DFT results

According to PBE, tungsten incorporated on the vanadium sublattice in GaVC₂ in R3m, No. 160 (1 of 7 replaced) has an energy of substitution of 0.19 eV.
At the MACE-MPA-0 (machine-learned potential) level, Ag substituting for Cu in CuAlSiSe4 in C2 (1 in 6) shows an energy of substitution of 0.46 eV.
At the r²SCAN level, titanium incorporated on the niobium sublattice (site 1 of 2) in KLiNb₂O₆ in C2, No. 5 (1 of 6 replaced) shows an energy of substitution of 1.25 eV.
According to PET-OMat-S (machine-learned potential), tin incorporated on the silicon sublattice in β-SiC (1 of 27 replaced) has an energy of substitution of 3.01 eV.
According to MACE-MPA-0 (machine-learned potential), oxygen incorporated on the nitrogen sublattice (next to 5 Ti and 1 Zr) in ZrTi₃N₄ in Cmmm, No. 65 (1 of 16 replaced) has an energy of substitution of -1.79 eV.
At the r2SCAN+D3(BJ) level, zinc incorporated on the gallium sublattice (site 2 of 4) in In₃Ga₄AlP₈ in Pm, No. 6 (1 of 8 replaced) (remark: doubtful: it includes the strain energy of another functional's geometry) shows an energy of substitution of 1.08 eV.
At the PBE level, phosphorus incorporated on the selenium sublattice (site 5 of 5) in Cd₄Hg₂SSe₅ in P3m1, No. 156 (1 of 15 replaced) (remark: doubtful: it includes the strain energy of another functional's geometry) shows an energy of substitution of 1.89 eV.
According to PBEsol, phosphorus incorporated on the sulfur sublattice (8-fold site) in KCu₄S₃ in P4/mmm, No. 123 (1 of 12 replaced) has an energy of substitution of -0.04 eV.
At the SevenNet-0+D3(BJ) (machine-learned potential) level, barium incorporated on the strontium sublattice in tetragonal SrC₂ (1 of 8 replaced) shows an energy of substitution of 0.33 eV.
At the PBE+D3(BJ) level, bismuth incorporated on the tin sublattice in TaSn₂Se₆ in P3̄m1, No. 164 (1 of 8 replaced) shows an energy of substitution of 1.01 eV.
At the PBE level, In substituting for Al (next to 1 As and 3 P) in Al2PAs in R3m (1 in 14) (remark: doubtful: it includes the strain energy of another functional's geometry) shows an energy of substitution of 0.69 eV.
According to PET-OMat-S (machine-learned potential), arsenic incorporated on the sulfur sublattice in sulvanite-type Cu₃TaS₄ in P4̄3m, No. 215 (1 of 16 replaced) has an energy of substitution of 1.79 eV.
According to revPBE, lanthanum incorporated on the strontium sublattice in SrCaC₂As₄ in Pmmm, No. 47 (1 of 4 replaced) (remark: doubtful: it includes the strain energy of another functional's geometry) has an energy of substitution of 0.14 eV.
At the MACE-MPA-0 (machine-learned potential) level, Bi substituting for Te in NbWS3Te in P3m1 (under +0.8% of biaxial strain in the (0001) plane (on the ordered crystal's own axes), 1 in 4) (remark: doubtful: it includes the strain energy of another functional's geometry) shows an energy of substitution of 0.74 eV.
At the PBEsol+D3 level, carbon incorporated on the nitrogen sublattice (next to 2 Al and 2 Ga) in GaAl₂N₃ in P2, No. 3 (1 of 12 replaced) (remark: doubtful: it includes the strain energy of another functional's geometry) shows an energy of substitution of 4.76 eV.
According to LAK, tin incorporated on the aluminum sublattice (site 2 of 5) in GaAl₅N₆ in Cm, No. 8 (1 of 10 replaced) (remark: doubtful: it includes the strain energy of another functional's geometry) has an energy of substitution of 6.18 eV.